DFT results

With GGA-PBEsol, we obtain for Nb2WB6 [R-3m, rhombohedral] (remark: doubtful: the cell and its end members may not have kept one structure) a ΔH_mix relative to NbB2 (P6/mmm) and WB2 (P6/mmm) of -3.865 meV/atom.
Calculations on NbW2B6 [R-3m, rhombohedral] with GGA-PBEsol (remark: doubtful: the cell and its end members may not have kept one structure) yield a ΔH_mix relative to NbB2 (P6/mmm) and WB2 (P6/mmm) of -19.02 meV/atom.